{"compound": "cubic ordered Mg₀.₁₂₅Zn₀.₈₇₅Se", "space_group": "No. 216", "system": "yttrium incorporated on the zinc sublattice (Y_Zn), an ordered alloy, on the 4b site with 4 Se neighbours at a mean 2.47 Å", "method": "DD-RSH-CAM", "d_min(Y–Se), q = +1 [Å]": 2.69, "off-center distance of the Y dopant, charge state +1 [Å]": 0.04}